| formula | case | functional | remark | work function [eV] |
|---|---|---|---|---|
| W₄Te₃S₅ | free-standing 2D crystal, +1.5% equibiaxial in-plane strain | DFT (PBE) | doubtful | 5.2 |
| PbZrPBr | free-standing 2D crystal | DFT (PBEsol) | - | 4.3 |
| MoTaSe₄ | free-standing 2D crystal | DFT (PBE) | - | 5.4 |
| SnTaSe₄ | free-standing 2D crystal, +1.5% uniaxial strain along the shortest lattice vector | DFT (PBEsol) | - | 5.3 |
| ReMoS₃Se | free-standing 2D crystal, uniaxially strained by +1.5% along a shortest lattice vector, transverse dimensions unchanged | DFT (r2SCAN) | doubtful | 4.7 |
| TiWTe₄ | free-standing 2D crystal | hybrid DFT (HSE06) | doubtful: this k-mesh is coarse for a metal | 5.0 |
| SnCuO₂ | free-standing 2D crystal, +1% uniaxial strain along the shortest lattice vector | DFT (PBEsol) | doubtful | 5.2 |
| Ti2SSe3 | sheet | DFT (PBE) | - | 5.3 |
| gallium antimonide (GaSb) | free-standing 2D crystal | DFT (r2SCAN) | - | 4.5 |
| Nb₄Te₃SSe₄ | free-standing 2D crystal, uniaxially strained by +3.2% along a shortest lattice vector, transverse dimensions unchanged | DFT (LDA) | doubtful | 5.2 |
| hafnium silicon telluride (HfSiTe) | free-standing 2D crystal, +1% equibiaxial in-plane strain | MS2 | - | 4.8 |
| GeSb₂S₄ | free-standing 2D crystal, +1% equibiaxial in-plane strain | DFT (LDA) | doubtful | 6.2 |
| zirconium ditelluride (ZrTe₂) | free-standing 2D crystal, at the lattice parameters of TiTe₂ | DFT (r2SCAN) | - | 4.9 |
| zinc indium sulfide (ZnIn₂S₄) | free-standing 2D crystal | DFT (PBE) | doubtful | 6.4 |
| VHfS₄ | free-standing 2D crystal | DFT (PBEsol) | - | 5.8 |
| vanadium ditelluride (VTe₂) | free-standing 2D crystal, at the lattice parameters of MoTe₂ | DFT (PBEsol) | - | 5.0 |
| iron(II) sulfide (FeS) | free-standing 2D crystal | hybrid DFT (HSE06) | doubtful: this k-mesh is coarse for a metal | 4.9 |
| SnVSe₄ | free-standing 2D crystal, in-plane uniaxial ε = -1%, ⊥ shortest lattice translation | DFT (PBEsol) | - | 5.4 |
| carbon (C) | free-standing 2D crystal | DFT (r2SCAN) | doubtful | 4.3 |
| MoTiSe₂Te₂ | free-standing 2D crystal, at the lattice parameters of WMoSe₂Te₂ | HSE03 | doubtful: this k-mesh is coarse for a metal | 4.6 |
| lanthanum dibromide (LaBr₂) | free-standing 2D crystal, +2% equibiaxial in-plane strain | DFT (PBEsol) | - | 4.0 |
| Mo₄SSeTe₆ | free-standing 2D crystal | vdW-DF-cx | doubtful | 4.9 |
| Re2SSe3 | sheet | DFT (PBEsol) | doubtful | 4.2 |
| cobalt(II) bromide (CoBr₂) | free-standing 2D crystal, +1.6% uniaxial strain along the shortest lattice vector | DFT (PBEsol) | - | 5.7 |